Computed values

Calculations on thermal ALD of MoSi2 on Mo/Si-terminated tetragonal MoSi2(110) from MoCl4, then SiCl4, then H2 (doses: 10 Pa for 2 s then 100 Pa for 10 s then 100 Pa for 10 s, with 5 s purges) with a mean-field microkinetic model on rev-vdW-DF2 (worse than guessing on published processes) (remark: this model missed its lab check; self-limited growth, off the film's composition) yield a net Mo loading per cycle at T = 400 °C of 2.4 atoms/nm² and a net Si loading per cycle at T = 400 °C of 0.00 atoms/nm².